Simulation summary

DFT-r2SCAN gives PdAlIrO6 (palladium aluminum iridium oxide) (P-31c, #163) a calculated whole band gap of the insulating spin of 0.55 eV. DFT-HSE06 gives LiMnCl4 (lithium manganese chloride) (P-1, #2) a calculated least direct gap of 2.46 eV. DFT-r2SCAN gives Y3ScP4 (P2/c) a unscreened plasma energy of free electrons of 1.94 eV, a lowest plasmon of 16.61 eV, a sunlight absorbed by an opaque piece of 62 %, a daylight through a 10 nm film of 38 %, a width of hyperbolic range of 0.00 eV and a mean interband ε2 from 800 to 2500 nm of 6.7. r2SCAN+rVV10 shifted to the HSE06 gap gives CuC8H16S4I (I4) a refractive index at long wavelengths of 1.85, an electronic permittivity of 3.44, a refractive index at 589 nm of 1.89, a birefringence at long wavelengths of 0.000, a birefringence at 589 nm of 0.000 and a Abbe number of 35. DFT-r2SCAN predicts that Na4Pm3ErS8 (sodium promethium erbium sulfide) (R-3m, #166) has a hole mass (in the ab plane) of 1.4 m_e and a hole mass (along c) of 1.3 m_e. DFT-r2SCAN gives CaMgPd2Si2 (calcium magnesium palladium silicide) (P-3m1, #164) a volume of 18 Å³/atom. DFT-r2SCAN gives half-Heusler BiErPt a mean Bader charge (Er) of 1.68 e, a mean Bader charge (Pt) of -1.52 e and a mean Bader charge (Bi) of -0.16 e. DFT-r2SCAN gives MgMnZrS4 (magnesium manganese zirconium sulfide) (Imma, #74) a bulk modulus of 70 GPa. DFT-r2SCAN gives Sc2NiP (scandium nickel phosphide) (P21/m, #11) a nearest neighbours (Ni–P) of 2.32 Å and a nearest neighbours (Sc–Ni) of 2.65 Å. r2SCAN+rVV10 gives NaAuI6 (sodium gold iodide) (P-1, #2) a calculated least direct gap of 1.16 eV and a calculated band gap with spin-orbit coupling of 0.94 eV. r2SCAN+rVV10 predicts that Ni3RhSe8 (nickel rhodium selenide) (P-3m1, #164) has a calculated band gap of 0.0 eV. r2SCAN+U predicts that Fr2LiCeI6 (francium lithium cerium iodide) (Fm-3m, #225) has a field gradient Vzz (Fr) of 0.00 ×10²¹ V/m², a field gradient Vzz (Li) of 0.00 ×10²¹ V/m², a field gradient Vzz (Ce) of 0.00 ×10²¹ V/m², a field gradient Vzz (I) of 12.9 ×10²¹ V/m², a field gradient's asymmetry (I) of 0.00 and a quadrupole coupling size (I) of 214 MHz. DFT-r2SCAN gives Ac3ZnGe (actinium zinc germanide) (C2/m, #12) a net magnetic moment of 0.1 μB/atom. DFT-r2SCAN predicts that Ba4ZnO (barium zinc oxide) (Cmcm, #63) has a mean Bader basin volume (Ba) of 47.0 Å³, a mean Bader basin volume (Zn) of 61.7 Å³ and a mean Bader basin volume (O) of 19.4 Å³. r2SCAN+rVV10 gives C14H14N4O6 (P-1, #2) a mean electron effective mass of 4.60 m_e. r2SCAN+rVV10 predicts that AgPdTe3 (silver palladium telluride) (P-1, #2) has a field gradient Vzz (Ag) of 7.25 ×10²¹ V/m², a field gradient's asymmetry (Ag) of 0.66, a field gradient Vzz (Pd) of 1.72 ×10²¹ V/m², a field gradient's asymmetry (Pd) of 0.61, a quadrupole coupling size (Pd) of 27.5 MHz and a highest NQR line (Pd) of 7.76 MHz.